Computed values

- InGaZnO4 in a low-density amorphous state at 4.75 g/cm³, Ga atom (bonded to 5 O; 2.73 Å from the defect) at an O vacancy (charge +2; the missing O was bonded to 3 In and 1 Ga; nearest metals In at 2.4 Å, In at 2.6 Å, Ga at 2.7 Å, In at 3.0 Å and Zn at 3.6 Å): DFT (r2SCAN) (remark: not checked against measurements; a learned potential made the glass; the structure isn't a minimum in HSE06; includes a lasting rearrangement of the glass; without the cell's charged background, about 0.2 eV higher per unit of positive charge; with the core hole its sign may differ) initial-state Ga 1s binding-energy shift (relative to its element's mean in the defect-free film) 0.37 eV, initial-state Ga 1s binding-energy shift (relative to the same atom without the defect) 0.06 eV